Calculated properties

ordered Cd$_{0.25}$Zn$_{0.75}$S in R3m by DFT-r2SCAN => volume per atom 20.9 Å³/atom
barium strontium oxide (Ba$_2$SrO$_3$) in Immm by SevenNet-0 (machine-learned potential) => volume per atom 20.6 Å³/atom
lithium cadmium fluoride (Li$_2$CdF$_6$) in Fm$\bar{3}$m by DFT (LDA) => volume per atom 12.0 Å³/atom
potassium lithium titanium sulfide (KLi$_3$TiS$_4$) in P$\bar{4}$3m by PET-MAD-S 1.6+D3(BJ) (machine-learned potential) => volume per atom 24.7 Å³/atom
CaPbTe2 in Cmmm by DFT-r2SCAN => volume per atom 33.8 Å³/atom
ordered Sn$_{2.5}$Ge$_{0.5}$C$_2$ in I$\bar{4}$m2 by DFT-PBEsol => volume per atom 18.1 Å³/atom
Pt$_3$MoSe$_2$Te$_6$ in P3m1 by rVV10 => volume per atom 25.9 Å³/atom
Zr$_4$BN$_3$ in Pm$\bar{3}$m by DFT-r2SCAN => volume per atom 12.6 Å³/atom